Calculated properties

- Zr5Al4 [P63/mcm], r2SCAN structure: DFT-PBEsol ρλ along the a axis at constant λ 28.7 ×10⁻¹⁶ Ω m², resistivity–mean free path product for transport along c, constant-λ approximation 11.3 ×10⁻¹⁶ Ω m², ρ0λ from the directionally averaged conductivity in the constant-mean-free-path approximation 19.0 ×10⁻¹⁶ Ω m²
- anatase TiO2 co-doped with 1 Bi and 1 Ta on Ti sites per 8 formula units, lowest arrangement found, stress-free, space group P1, the ideal anatase cell's axes a ≤ b, single domain at 0 K and fixed strain: DFT-PBEsol (remark: the same calculation in r2SCAN+rVV10 missed its lab check; the cell is polar, so this may be a frozen ferroelectric's response) a-axis relative permittivity between −1 and +1 MV/cm 54.3, induced polarization along the a axis at 1 MV/cm for the stiffer field polarity 4.65 μC cm⁻², energy stored per unit volume at 1 MV/cm along a, in the less easily polarised sense 2.29 J/cm³, induced dipole moment per unit volume along a at 1 MV/cm (softer bias polarity) 4.80 μC cm⁻², energy storage density at 1 MV/cm along the a axis, in the softer sense 2.36 J/cm³
- bare Ru(0001) surface, bis(cyclopentadienyl)ruthenium adsorbed on a full inhibitor layer of (dimethylamino)trimethylsilane (bound by SiMe3(NMe2) → SiC5H14N* + ½ H2; 1.9 per nm²), less one molecule per cell,, 1.57 nm² cell: r2SCAN+rVV10 (remark: not checked against measurements) molecular adsorption energy (negative if bound) -1.00 eV
- gas-phase dissociation AlH(NEtMe) → AlH + NEtMe: B2GP-PLYP-D3(BJ)//ωB97X-D3(BJ) (remark: not checked against measurements) bond dissociation energy at 0 K 2.51 eV
- unsupported ultrathin film of rutile-phase SnO2 (P42/mnm) consisting of 6 cation planes parallel to (100), 2×1 cell, with 2 HCl taken up on each face per 30 Å² cell: r2SCAN+rVV10 (remark: the same calculation in HSE06 missed its lab check; sensitive to the arrangement of H; the k-mesh can miss a band edge) average bulk-referenced IP of the two surfaces 8.34 eV
- KHg2-type SrAl2, r2SCAN structure, axes a < c < b: LAK + Boltzmann transport with a constant mean free path (remark: the same calculation in r2SCAN missed its lab check; so anisotropic that a polycrystal's value can lie far from the mean) Hall carrier concentration nH at 295 K (from the magnitude of the mean RH) 0.717 ×10²² cm⁻³, μH/λ at 295 K (mean free path λ in nm) 1.32 cm2/V·s
- F_O in amorphous Ga-Zn oxide (Ga:Zn = 1:2), at an O site originally bonded to Ga at 1.87 Å, Zn at 1.99 Å, Zn at 2.20 Å, Zn at 2.21 Å: DFT (r2SCAN) (remark: a learned potential made the glass; not checked against measurements; one site in one model) energy of the oxygen vacancy filling reaction with half a molecule of F2 (defect charge 0 unfilled and +1 filled, Fermi level at the conduction band minimum, negative if favoured) -4.17 eV, energy of the oxygen vacancy filling reaction with half a molecule of F2 (defect charge +2 unfilled and +1 filled, Fermi level at the conduction band minimum, negative if favoured) -4.93 eV
- Ca+Hf co-substituted Al0.67Sc0.33N in the zinc blende structure (cation site fractions: Ca 2.08%, Hf 2.08%), stress-free, one quasi-random Al30Sc16HfCaN48 cell: r2SCAN+rVV10 effective coordination number of Al 4.0, mean bond distance of Al to its bonded neighbours 1.914 Å, effective coordination number of Sc 4.0, mean bond distance of Sc to its bonded neighbours 2.075 Å, effective coordination number of Ca 4.0, mean bond distance of Ca to its bonded neighbours 2.245 Å
- B-niobium(V) oxide [C2/c], Nb-site Y (YNb), in the growth that favours it most, with chemical potentials relative to the elements of -9.03 eV for Y and -7.36 eV for Nb: r2SCAN with HSE06 band edges (remark: not checked against measurements) formation energy at the VBM for charge state -2 6.69 eV, formation energy ΔEf with the Fermi level at the center of the bandgap 2.63 eV
- amorphous Al2O3 film surface with an areal OH density of 7.2/nm², reaction [C5H7O2]* + MoCl5 → Cl* + [C5H7O2]MoCl4* at a full inhibitor layer of acetylacetone (enol) (bound by Hacac + OH* → C5H7O2* + H2O; 3.6 per nm²), less one molecule per cell,, 1.11 nm² cell: optB88-vdW//r2SCAN+rVV10 (remark: not checked against measurements; an unconfirmed saddle; one patch of a glass that a learned potential made; the slab has a lower form) transition-state energy relative to the separated reactants 0.68 eV, activation barrier from the adsorbed state 1.60 eV
- m-hafnia, C-C pair (CO–CO), charge -2, at a 4-fold site of O and a 3-fold site of O, C1 symmetry: HSE06 at r2SCAN's lattice length of the defect's C-C bond 1.550 Å
- β-phase Si3N4 (10-10) surface functionalized with NH2 at 4.5 groups/nm² and NH at 4.5 groups/nm², etch step (*N)3Si(NH2) + HF(g) + HF(g) → (*N)2SiF(NH2) + *NH + HF(g) (HF breaking the Si-N back bond, with a second HF as the proton's relay), 1.32 nm² cell: r2SCAN+rVV10 Δμ⊥ per cell (outward positive, post-step minus pre-step surface, any gas product gone) 0.00 e Å
- model SiOCH: methylated a-SiO2, 2.8 Si-CH3 nm⁻², 1.4 OH nm⁻², reaction OH* + iPrOH → OiPr* + H2O (iPrOH = isopropanol), 1.45 nm² cell: optB88-vdW//r2SCAN+rVV10 (remark: not checked against measurements; one patch of a glass that a learned potential made; the slab may have a lower form) ΔE, separated reactants → adsorbed products -0.69 eV, net reaction energy with reactants and products at infinite separation -0.39 eV, ΔE_des (gaseous product) 0.30 eV
- amorphous InGaZnO4 of low density (5.24 g/cm³), O atom (neighbours Ga at 1.84 Å (which has 4 O), Zn at 1.89 Å (4 O), In at 2.20 Å (5 O)), defect-free, quenched sample 4, 1 eV broadening, energy scale calibrated to ZnO's measured peak: r2SCAN with a full core hole (remark: such values missed their lab check; a learned potential made the glass) oxygen K-edge XAS onset (0.25 Mb cross-section threshold) 531.68 eV, normalized first moment of the O K-edge XAS spectrum over 528–548 eV 538.35 eV, O K-edge XANES peak energy (peak 1 of 3) 534.0 eV, O K-edge absorption peak energy (2nd of 3 peaks) 537.1 eV, position of the 3rd of 3 oxygen K-edge X-ray absorption peaks 541.0 eV
- B1 magnesium oxide, Mg-site Pb (PbMg), neutral, 1e20 defects/cm³: PBEsol (partly with r2SCAN force constants) + T-matrix and Boltzmann transport (remark: the same calculation in r2SCAN missed its lab check) mean phonon-defect scattering rate τ⁻¹ at a frequency of 2 THz 19 ns⁻¹, mean phonon-defect scattering rate τ⁻¹ at a frequency of 3 THz 670 ns⁻¹, mean phonon-defect scattering rate τ⁻¹ at a frequency of 4 THz 84 ns⁻¹, mean phonon-defect scattering rate τ⁻¹ at a frequency of 6 THz 70 ns⁻¹, mean phonon-defect scattering rate τ⁻¹ at a frequency of 8 THz 130 ns⁻¹, mean phonon-defect scattering rate τ⁻¹ at a frequency of 12 THz 210 ns⁻¹
- amorphous In-Ga-Zn oxide (In:Ga:Zn = 1:2:1), In atom (neighbours O at 2.04, 2.07, 2.12, 2.15 and 2.18 Å; nearest metal In at 3.14 Å; 2.37 Å from the defect) at an O vacancy (charge +2; the missing O was bonded to 2 In and 1 Ga; nearest metals In at 2.4 Å, Ga at 2.6 Å, Ga at 2.8 Å, In at 3.0 Å and Ga at 3.2 Å): LAK on r2SCAN geometries (remark: such values missed their lab check, which had only other elements; a learned potential made the glass) ¹¹⁵In NMR quadrupolar coupling parameter C_Q -192 MHz, electric-field-gradient (EFG) asymmetry η 0.83
- amorphous In-Ga-Zn oxide (In:Ga:Zn = 5:1:3), Zn atom (bonded to 4 O; 3.87 Å from the defect) at an O vacancy (charge 0; the missing O was bonded to 3 In and 1 Zn; nearest metals In at 1.7 Å, In at 1.9 Å, Zn at 2.2 Å, In at 2.7 Å and In at 3.5 Å): LAK on r2SCAN geometries (remark: such values missed their lab check; a learned potential made the glass) QCC C_Q for Zn-67 18.2 MHz
- bare C54-TiSi2(001), surface Ti atom (bonded to 8 Si; 0.1 Å below the surface's top heavy atom; one of 8 alike): r2SCAN+rVV10 (remark: the thin slab distorts; the surface is metastable, as it has a lower form) shortest Ti-Si bond distance 2.51 Å, longest Ti-Si bond distance 2.86 Å
- pristine Ti(0001), surface Ti atom (bonded to 12 Ti; 2.2 Å below the surface's top heavy atom; one of 16 alike): r2SCAN on r2SCAN+rVV10 geometries ground-state partial charge on Ti from Bader analysis 0.19 e, Bader charge of Ti with the core hole (hole charge included) -0.89 e
- diamond cubic Si [Fd-3m], interstitial Al, charge +1, atom: Al with 10 Si at 2.48 to 2.77 Å, part of the defect: r2SCAN ΔSCF (remark: such values missed their lab check, which had only other elements; one k-point can split like atoms by about 0.3 eV) Al 2p core-level shift with respect to Al_Si in the -1 charge state 2.07 eV, initial-state contribution to the Al 2p core-level shift relative to substitutional Al on the Si site in charge state -1 2.10 eV, Al 2p XPS shift due to final-state effects (referenced to aluminum substituting for silicon in the -1 charge state) -0.03 eV
- a-In-Zn-O (cation ratio In:Zn = 1:3), O atom (bonded to 1 In and 3 Zn; 3.47 Å from the defect) at interstitial H (charge -1; as a hydroxyl; nearest metals In at 2.4 Å, Zn at 2.5 Å, Zn at 2.6 Å, Zn at 2.8 Å and Zn at 2.9 Å): DFT (r2SCAN) (remark: such values missed their lab check; a learned potential made the glass; it may ionize in a larger cell; metals trap two of the electrons, and in HSE06 such forms are almost never as stable as charge +1; includes a lasting rearrangement of the glass; the sign means little, as η is near 1) nuclear quadrupole coupling constant C_Q of ¹⁷O -3.27 MHz, electric-field-gradient (EFG) asymmetry η 0.99
- rhodium metal [Fm-3m], (221)-oriented surface, unreconstructed, vicinal to (111): RPBE on rescaled PBEsol geometries (remark: not checked against measurements) E_vac − EF 4.7 eV [measured: Rh (fcc, Fm-3m): work function 4.8 eV (photoelectric)]
- gaseous TiEtCl2, name: dichloro(ethyl)titanium: binary-encounter-Bethe (BEB) theory on Hartree-Fock orbitals with an ωB97M-V threshold (remark: not checked against measurements; Hartree-Fock's electronic state may differ from DFT's) total electron-impact ionization cross section Q_ion(50 eV) 14.0 Å², total electron-impact ionization cross section Q_ion(70 eV) 14.8 Å², total electron-impact ionization cross section Q_ion(100 eV) 14.4 Å², total electron-impact ionization cross section Q_ion(200 eV) 11.4 Å², total electron-impact ionization cross section Q_ion(500 eV) 6.66 Å², total electron-impact ionization cross section Q_ion(1000 eV) 4.03 Å²
- pristine Ag(111), ordered monolayer of the phosphonic acid C18H39O3P (R-PO(OH)2 → RPO3H* + ½ H2, R = octadecyl), 3.47 molecules per nm², 1 per cell: r2SCAN+rVV10 on rev-vdW-DF2 geometries (remark: not checked against measurements) reaction energy per molecule relative to the uncoated surface and gas-phase molecules (negative = favorable) -2.78 eV, substrate work function before coating 4.57 eV
- Ta(HBr)(NH2)Br adsorbed on the nitrogen-terminated (10-11) face of epsilon-phase TaN: optB88-vdW//rev-vdW-DF2 (remark: the same calculation in rev-vdW-DF2 missed its lab check) ΔE_form (ref. Ta(s), HBr(g), NH3(g), H2(g)) -3.90 eV
- wurtzite AlN [P63mc], interstitial Cl, charge +1, no free-carrier scattering, 1e20 defects/cm³, 300 K, relaxation-time approximation: PBEsol (partly with r2SCAN force constants) + T-matrix and Boltzmann transport (remark: the same calculation in r2SCAN missed its lab check on dopants that give free carriers; the defect's scattering is probably a little low) upper cutoff frequency for 50% of the cumulative phonon thermal conductivity 3.0 THz, MFP at the 50% point of the phonon thermal conductivity accumulation function 420 nm
- polar orthorhombic (Pca21) HfO2 with La on 6.25% of the cation sites and F on 3.12% of the anion sites, stress-free, one quasi-random Hf30La2O62F2 cell, single domain, axis 1 the long one and 3 along the polarization as counted from fluorite: DFT (LDA) (remark: not checked against measurements) piezoelectric strain constant d33 -2.8 pm/V, piezoelectric strain constant d31 -1.9 pm/V, piezoelectric strain constant d32 -1.2 pm/V, piezoelectric strain constant d15 -1.8 pm/V, piezoelectric strain constant d24 8.6 pm/V, d33,f (clamped film, along c) -3.89 pm/V
- InGaZnO4 (R3m) with Si on 6.25% of the Zn sites (7.7×10²⁰ cm⁻³), crystal with Ga and Zn in separate layers, periodic array of neutral dopants, at the undoped r2SCAN lattice, site symmetry m, no spin-orbit coupling: DFT (r2SCAN) (remark: not checked against measurements) number of delocalised electrons contributed per dopant 2
- Cl substituting for Mo at the coincidence interface of tetragonal MoSi2(110) with N-terminated TiN(111), substituting for Mo 0.4 Å from the interface plane, one solute atom per 0.71 nm², matched at 4:9 surface cells, rotated by 0.1°, TiN strained by 0.9% and 0.6%: DFT (r2SCAN) (remark: not checked against measurements; an idealized interface, with no sites tried inside the TiN; the solute relaxes over 1 Å off that site) bulk-to-segregation-site energy difference for the solute, substitutional in bulk MoSi2 as reference (negative = exothermic segregation) -5.00 eV
- iridium [Fm-3m], vacancy-trapped carbon: DFT (r2SCAN) (remark: not checked against measurements) base-10 logarithm of the number of vacancies per host atom needed to bind half of the carbon atoms at 100 °C -16.0, base-10 logarithm of the number of vacancies per host atom needed to bind half of the carbon atoms at 400 °C -9.2, base-10 logarithm of the number of vacancies per host atom needed to bind half of the carbon atoms at 800 °C -6.1
- the reaction AlH(CH3)I* → AlH(CH3)* + I* on Al-terminated Al3Ta(110): rev-vdW-DF2 (remark: this method missed its lab check) barrier height from the adsorbed reactant to the transition state 0.34 eV, apparent activation barrier, referenced to the gas-phase reactant -1.79 eV
- amorphous indium gallium zinc oxide with an atomic ratio of In:Ga:Zn = 2:2:1, Ga atom (bonded to 5 O; 3.43 Å from the defect) at interstitial H (charge -1; as H on metal; nearest metals Zn at 1.6 Å, In at 2.3 Å, In at 2.6 Å, Ga at 3.4 Å and In at 3.6 Å): HSE06 on r2SCAN geometries (remark: such values missed their lab check; a learned potential made the glass; usually not the lowest form at this charge) nuclear quadrupole coupling constant C_Q of ⁷¹Ga 20.7 MHz